Crystal; Symmetry; Method; net magnetization [μB/atom]
SrMgZn; P-62m, No. 189; r2SCAN; 0.1
Tl2AgMnCl6; I4/m, No. 87; r²SCAN+U+rVV10; 0.4
KNaNpCl6; P-31c, No. 163; r²SCAN+U; 0.3
K2UBr4Cl2; C2/m; r²SCAN+U; 0.2
La3Co2In3; C2/m, No. 12; r2SCAN; 0.0
EuPb3; Pm-3m, No. 221; r2SCAN; 0.0
Y5SiBi2; Pnma, No. 62; r²SCAN+rVV10; 0.1
CoIr2Pt; P4mm, No. 99; r2SCAN; 0.0
Ca4RhO6; R-3c, No. 167; r2SCAN; 0.1
W2MnNi9; P4/mmm, No. 123; r2SCAN; 0.6
Rb3Cu2MgBr9; P-3m1, No. 164; r²SCAN+rVV10; 0.0
Mg2NiRh5B2; P4/mbm, No. 127; r2SCAN; 0.1